Computed values

Calculations on Sn5GeS2Se2Te2 (space group Cm) with hybrid DFT (HSE06) (remark: doubtful: the cell and its end members may not have kept one structure) yield a Ge3SSeTe–Sn3SSeTe mixing energy (Cm endmembers as reference) of 10.65 meV/atom.